We ran vdW-DF-C09 on Ag2 Si1 Te4 Zn1 in I-4 (remark: without LO-TO splitting) and found that its highest phonon wavenumber at q = 0 (without LO–TO splitting) is 337 1/cm.

When Br2 O2 Pb3 in C2/m is calculated with DFT-PBEsol (remark: without LO-TO splitting), the highest phonon wavenumber at q = 0 (without LO–TO splitting) is 366 1/cm.

We ran PET-OMat-S (machine-learned potential) on Bi1 In2 Te1 in P4/mmm (remark: without LO-TO splitting) and found that its highest phonon wavenumber at q = 0 (without LO–TO splitting) is 98 1/cm.

When K2ZrBr5Cl in I4mm is calculated with PET-OMAD-S (machine-learned potential) (remark: without LO-TO splitting), the highest phonon wavenumber at q = 0 (without LO–TO splitting) is 304 1/cm.

When At3 P1 in R-3 is calculated with rev-vdW-DF2 (remark: without LO-TO splitting), the highest phonon wavenumber at q = 0 (without LO–TO splitting) is 255 1/cm.

We ran PET-OMAD-S (machine-learned potential) on K2In in P6/mmm (remark: without LO-TO splitting) and found that its highest phonon wavenumber at q = 0 (without LO–TO splitting) is 122 1/cm.

When Sr3Sc3Ge2NbO14 in P321 is calculated with MACE-MPA-0 (machine-learned potential) (remark: without LO-TO splitting), the highest phonon wavenumber at q = 0 (without LO–TO splitting) is 735 1/cm.

We ran r²SCAN+D3(BJ) on C5H5I3GaN in P2_1/c (remark: without LO-TO splitting) and found that its highest phonon wavenumber at q = 0 (without LO–TO splitting) is 3204 1/cm.

When Au2HgSiS3Se in Cm is calculated with MACE-MPA-0 (machine-learned potential) (remark: doubtful: it relaxed to a cell whose proportions differ from the given one's by over 8%; without LO-TO splitting), the highest phonon wavenumber at q = 0 (without LO–TO splitting) is 456 1/cm.

When Pu1 Sn1 in Fm-3m is calculated with DFT-PBEsol (remark: not the ground state; without LO-TO splitting), the highest phonon wavenumber at q = 0 (without LO–TO splitting) is 137 1/cm.

We ran PET-OMat-S (machine-learned potential) on Ga1 Ni1 Zn2 in P6_3/mmc (remark: without LO-TO splitting) and found that its highest phonon wavenumber at q = 0 (without LO–TO splitting) is 244 1/cm.

We ran DFT-HSE06 on Ag1 Ga2 Zn1 in Cmcm (remark: without LO-TO splitting) and found that its highest phonon wavenumber at q = 0 (without LO–TO splitting) is 199 1/cm.

When Ga1 Pu1 in Pm-3m is calculated with PET-OMat-S (machine-learned potential) (remark: without LO-TO splitting), the highest phonon wavenumber at q = 0 (without LO–TO splitting) is 138 1/cm.

When scandium tantalate in Cmmm is calculated with rSCAN (remark: without LO-TO splitting), the highest phonon wavenumber at q = 0 (without LO–TO splitting) is 831 1/cm.

We ran DFT-r2SCAN on Au2 Se3 Si1 in Cc (remark: without LO-TO splitting) and found that its highest phonon wavenumber at q = 0 (without LO–TO splitting) is 451 1/cm.

We ran rVV10 on C8H8BrNO2 in P2_1 (remark: without LO-TO splitting) and found that its highest phonon wavenumber at q = 0 (without LO–TO splitting) is 3495 1/cm.

When UAuGa in P63/mmc is calculated with DFT-r2SCAN (remark: without LO-TO splitting), the highest phonon wavenumber at q = 0 (without LO–TO splitting) is 162 1/cm.

We ran DFT-PBEsol on Ca3GeO5 in P-43m (remark: without LO-TO splitting) and found that its highest phonon wavenumber at q = 0 (without LO–TO splitting) is 754 1/cm.

When Co2 Cu3 Pd2 in Imm2 is calculated with EAM (force field) (remark: without LO-TO splitting), the highest phonon wavenumber at q = 0 (without LO–TO splitting) is 258 1/cm.

We ran DFT-r2SCAN on TiTa2NiSi4 in Pmm2 (remark: doubtful: it relaxed to a cell whose proportions differ from the given one's by over 8%; without LO-TO splitting) and found that its highest phonon wavenumber at q = 0 (without LO–TO splitting) is 417 1/cm.

We ran r²SCAN+D3(BJ) on C10H6Tl2F4N4 in C2/m (at 1 GPa) (remark: without LO-TO splitting) and found that its highest phonon wavenumber at q = 0 (without LO–TO splitting) is 3303 1/cm.

When Cd6 S2 Se1 Te3 in P3m1 is calculated with Stillinger-Weber (force field) (remark: without LO-TO splitting), the highest phonon wavenumber at q = 0 (without LO–TO splitting) is 344 1/cm.

When Ge1 La2 Ni4 Sb3 in P-4m2 is calculated with SevenNet-0 (machine-learned potential) (remark: without LO-TO splitting), the highest phonon wavenumber at q = 0 (without LO–TO splitting) is 209 1/cm.

When Sn2PtS6 in C2/m is calculated with PET-OMat-S+D3(BJ) (machine-learned potential) (remark: without LO-TO splitting), the highest phonon wavenumber at q = 0 (without LO–TO splitting) is 337 1/cm.

We ran PET-MAD-S 1.6 (machine-learned potential) on Al1 C1 N1 Nb1 in P-6m2 (remark: without LO-TO splitting) and found that its highest phonon wavenumber at q = 0 (without LO–TO splitting) is 795 1/cm.

When C2H4N4 in P2_1/c (at 1.5 GPa) is calculated with r²SCAN+D3(BJ) (remark: without LO-TO splitting), the highest phonon wavenumber at q = 0 (without LO–TO splitting) is 3347 1/cm.

When Ir1 Li1 Si1 Zr1 in F-43m is calculated with MACE-MPA-0 (machine-learned potential) (remark: without LO-TO splitting), the highest phonon wavenumber at q = 0 (without LO–TO splitting) is 463 1/cm.

We ran DFT-HSE06 on As1 Au1 C2 Mn4 in P-6m2 (remark: doubtful; without LO-TO splitting) and found that its highest phonon wavenumber at q = 0 (without LO–TO splitting) is 456 1/cm.

We ran MACE-MPA-0 (machine-learned potential) on CoPd2Cu4 in R3m (remark: without LO-TO splitting) and found that its highest phonon wavenumber at q = 0 (without LO–TO splitting) is 236 1/cm.

We ran HSEsol+SOC on C1 Ga1 Ti3 in Pm-3m (remark: without LO-TO splitting) and found that its highest phonon wavenumber at q = 0 (without LO–TO splitting) is 748 1/cm.

We ran PET-OMat-S (machine-learned potential) on Hf1 In4 Ir5 in P4/mmm (remark: without LO-TO splitting) and found that its highest phonon wavenumber at q = 0 (without LO–TO splitting) is 185 1/cm.

When Ba2CrNbO6 in Fm-3m is calculated with DFT-PBEsol (remark: not the ground state; without LO-TO splitting), the highest phonon wavenumber at q = 0 (without LO–TO splitting) is 748 1/cm.